formula & case & functional & remark & core-level Hf 4f7/2 binding-energy shift (relative to the substrate's own line) [eV] \\
\hline
hydroxyl-covered monoclinic HfO$_{2}$($\bar{1}$11) with OH densities of 2.3 nm⁻² (terminal) and 2.3 nm⁻² (bridging) & surface Hf atom (bonded to 6 O, and to N of the adsorbate; 1.8 Å below the adsorbate-free surface's top heavy atom; one of 2 alike) beside the adsorbed product of the step O-Hf(NEtMe)3* + O3 → O-Hf(NEtMe)2(NMeCHMe-OOOH)* (earlier: Hf(NEtMe)4 binds at O-H and loses NEtMe as HNEtMe), coverage = 0.76/nm2 & HSE06 ΔSCF on r2SCAN+rVV10 geometries & its lab check passed, but had no case like this; the product may have lower forms; less sure for a transition metal in a compound & 0.05 \\